Calculated properties

1. lanthanum-doped tetragonal HfO₂ (space group P42/nmc) with La on 6.25% of its cation sites and compensating vacancies on 1.56% of its O sites, coherent with the (111) plane of the polar phase at -1% biaxial strain, in its own most stable orientation, one SQS supercell (Hf₃₀La₂O₆₃): HSE06 on r2SCAN+rVV10 geometries (remark: not checked against measurements; the tetragonal cell is distorted, and is tetragonal only on average) calculated band gap (counting any defect levels) 5.80 eV
2. lanthanum-doped tetragonal Hf₀.₅Zr₀.₅O₂ (space group P42/nmc) with La on 6.25% of its cation sites and compensating vacancies on 1.56% of its O sites, coherent with the (111) plane of the polar phase at +1% biaxial strain, in its own most stable orientation, one SQS supercell (Hf₁₅Zr₁₅La₂O₆₃): r2SCAN+rVV10 (remark: not checked against measurements; the tetragonal cell is distorted, and is tetragonal only on average) calculated band gap (counting any defect levels) 4.43 eV
3. anatase TiO₂:Ga,P (1 Ga and 1 P at Ti sites, 8-formula-unit cell), minimum-energy configuration among those examined, symmetry P1, at zero applied stress: DD-PBE0 on r2SCAN+rVV10 geometries (remark: not checked against measurements) calculated band gap 3.75 eV
4. ZrO₂ with the monoclinic P21/c structure, Sc acceptors on 6.25% of the cation sublattice, O-site vacancies (1.56%) providing charge compensation, 0 GPa, Zr₃₀Sc₂O₆₃ quasirandom supercell, single configuration: HSE06 (remark: not checked against measurements) calculated band gap (counting any defect levels) 5.02 eV
5. w-SiC with a 180° domain wall on (112̄0), armchair domain wall between opposite polarities, -4% biaxial strain transverse to the polar axis: r2SCAN+rVV10 (remark: not checked against measurements; small changes of the gap are unreliable) calculated band gap (of a single domain, on the supercell's k-mesh) 2.05 eV, calculated band gap (with the walls, on the supercell's k-mesh) 2.28 eV, ΔE_v (relative to single domain) -0.07 eV, ΔE_CBM (vs. single domain) 0.16 eV
6. rocksalt-structured Al₀.₆₇Sc₀.₃₃N with substitutional In at a cation fraction of 8.33%, 0 GPa, Al₂₈Sc₁₆In₄N₄₈ quasirandom supercell, single configuration: r²SCAN (remark: the same calculation in HSE06 missed its lab check) calculated band gap (counting any defect levels) 1.96 eV
7. Zr-substituted polar orthorhombic HfO₂ (50% of cation sites) with plane-by-plane dopant filling of adjacent cation planes normal to the Pca2_1 c axis, supercell of Hf₁₆Zr₁₆O₆₄, σ_ij = 0 for all components: r2SCAN+rVV10 calculated band gap (counting any defect levels) 4.50 eV
8. La-substituted AlN in the zinc blende structure, with a La cation site fraction of 8.33%, 0 GPa, Al₄₄La₄N₄₈ quasirandom supercell, single configuration: HSE06 on r2SCAN+rVV10 geometries (remark: this method missed its lab check) calculated band gap (counting any defect levels) 3.84 eV
9. HfO₂:Al,Si (antipolar Pbca, Al = 6.25% of cations, Si = 3.12% of cations, compensating V_O = 1.56% of O sites), 0 GPa, Hf₂₉Al₂SiO₆₃ quasirandom supercell, single configuration: HSE06 on r2SCAN+rVV10 geometries (remark: not checked against measurements) calculated band gap (counting any defect levels) 5.67 eV
10. SrTiO₃-based perovskite alloy with 1 Nb on the Ti sublattice and 1 N on the O sublattice per 8 formula units, minimum-energy configuration among those examined, symmetry P1, at zero applied stress: HSE06 on r2SCAN+rVV10 geometries (remark: not checked against measurements) calculated band gap 3.16 eV
11. Mg/Hf co-substituted GaN in the layered hexagonal phase, kept flat, with cation-site fractions of 12.5% and 12.5%, respectively, 0 GPa, Ga₃₆Mg₆Hf₆N₄₈ quasirandom supercell, single configuration: r2SCAN+rVV10 (remark: the same calculation in HSE06 missed its lab check) calculated band gap (counting any defect levels) 1.73 eV
12. wurtzite AlN with Sr on 4.17% of the cation sites and Sn on 4.17% of the cation sites, stress-free, one quasi-random Al44Sr2Sn2N48 cell, uniform polarization reversal through the layered hexagonal structure: HSE06 on r2SCAN+rVV10 geometries calculated band gap (at the transition state) 3.60 eV